First-principles data

Task: estimate the hybrid DFT (HSE06) result for Ge substituting for Al in HfZrInAl [P4mm] (1 in 8).
Answer: average DOS within approximately ±0.4 eV of the Fermi level 0.513 states/eV per atom